First-principles data

* chalcopyrite-type zinc silicon phosphide(1 1 0) slab, 9.5 Å thick film: DFT-PBEsol ionization energy 5.55 eV
* anatase TiO2 (I41/amd), (110) surface, 4.0 Å film: PBE+U ionization energy 5.98 eV [experiment: TiO2 (anatase, I41/amd): ionisation energy = 7.3 eV (valence band maximum relative to vacuum)]
* magnesium peroxide(11$\bar{2}$0) slab (R$\bar{3}$m, #166), 7.9 Å thick film: HSE06@PBE ionization energy 5.91 eV
* tiemannite (mercury selenide), (1 1 0)-oriented surface, 10.9 Å thick film: PBEsol+D3 ionization energy 5.17 eV [experiment: HgSe (F-43m): ionisation energy = 5.8 eV (photoelectric threshold)]
* hafnium titanate(1 1 0) slab (Pmc2$_1$, #26), 10.7 Å thick film: DFT-PBEsol ionization energy 7.41 eV
* HfPtS4 (P2/m), sheet, 3 layers: r2SCAN+rVV10 (remark: doubtful: the cells may differ in a second way, such as a distortion that only some of them made, so their differences needn't come from the stated change) ionization energy 6.30 eV
* disilicon dinitride oxide, (110)-oriented slab, t ≈ 14 Å, outermost N atoms replaced with Sb: PBEsol+D3 ionization energy 4.85 eV
* HfSnO$_4$, (010)-oriented slab, t$_{film}$ ≈ 7 Å, surface ∥ parent {100}_tet: optB88-vdW ionization energy 8.10 eV
* wurtzite GeC (P63mc), (10-10) surface, 14.1 Å film, hydrogen-capped: PBE+D3(BJ) ionization energy 4.36 eV
* HfSSe (P3m1, #156), freestanding sheet, 1L: DFT-HSE06 (remark: doubtful) ionization energy 6.28 eV
* B$_2$CSe (R3m, #160), freestanding sheet, 3-layer: rev-vdW-DF2 ionization energy 4.08 eV
* BiSbSe$_2$Te, freestanding sheet: PBE+D3 ionization energy 5.53 eV
* carbon(1 1 0) slab (Fd$\bar{3}$m, #227), H-terminated 3.8 Å slab: BLYP ionization energy 3.93 eV
* beta-mercury sulfide(1 1 0) slab, 6.2 Å thick film: DFT-HSE06 ionization energy 6.07 eV [experiment: HgS (phase not stated): ionisation energy = 5.9 eV (photoelectric threshold)]
* InOCl (Pmmn), sheet, 1 layer: r2SCAN+rVV10 ionization energy 8.02 eV
* diamond cubic silicon(0 0 1) slab, H-terminated 9.5 Å slab: DFT-PBE ionization energy 5.11 eV